Computed values

| Formula | Functional | Remark | Dissociation energy at 0 K [eV] |
|---|---|---|---|
| the gas-phase dissociation NbO2F⁻ → NbOF + O⁻ | ωB97M-V//ωB97X-D3(BJ) | not checked against measurements | 7.49 |